First-principles data

amorphous Si3N4 with 4.3 NH2 and 4.3 NH per nm², reaction N-H* + HfI4 → N-HfI3* + HI, 1.16 nm² cell, gas at 10 Pa by transition-state theory on rev-vdW-DF2//r²SCAN+rVV10 (remark: not checked against measurements; its edge-sharing tetrahedra may be unusually reactive; one patch of a glass that a learned potential made; other bonds change too; the adsorbed by-product has given its proton to another atom; the slab has a lower form) => Arrhenius activation energy of desorption of the gaseous product (250 °C) 0.74 eV, log10 of the rate constant of desorption of the gaseous product in s⁻¹ (250 °C) 8.7
amorphous SiO2 with 4.1 OH per nm², reaction O-H* + Hf(OtBu)4 → O-Hf(OtBu)3* + tBuOH (Hf(OtBu)4 = tetrakis(tert-butoxo)hafnium) at a full inhibitor layer of acetic acid (bound by AcOH + OH* → C2H3O2* + H2O; 3.4 per nm²), less one molecule per cell,, 1.45 nm² cell, gas at 10 Pa by transition-state theory on ωB97M-V//r²SCAN+rVV10 (remark: not checked against measurements; one patch of a glass that a learned potential made; the separated products may be too high; the slab has a lower form; with estimated vibrations) => Arrhenius activation energy of desorption of the gaseous product (250 °C) 0.62 eV, log10 of the rate constant of desorption of the gaseous product in s⁻¹ (250 °C) 9.5
a-Ta₂O₅ with an OH site density of 4.7 sites/nm², reaction O-H* + Si(nPr)(OMe)3 → O-Si(nPr)(OMe)2* + MeOH (Si(nPr)(OMe)3 = trimethoxy(propyl)silane), 1.27 nm² cell, gas at 10 Pa by transition-state theory on ωB97M-V//r²SCAN+rVV10 (remark: not checked against measurements; one patch of a glass that a learned potential made; other bonds change too; the slab has a lower form) => Arrhenius activation energy of desorption of the gaseous product (250 °C) 0.67 eV, log10 of the rate constant of desorption of the gaseous product in s⁻¹ (250 °C) 9.7
a-Al₂O₃ with an OH site density of 7.2 sites/nm², reaction O-H* + AlMe3 → O-AlMe2* + CH4 (AlMe3 = trimethylaluminium), 1.11 nm² cell, gas at 10 Pa by transition-state theory on optB88-vdW//r²SCAN+rVV10 (remark: not checked against measurements; one patch of a glass that a learned potential made; the slab has a lower form) => Arrhenius activation energy of desorption of the gaseous product (250 °C) 0.16 eV, log10 of the rate constant of desorption of the gaseous product in s⁻¹ (250 °C) 11.6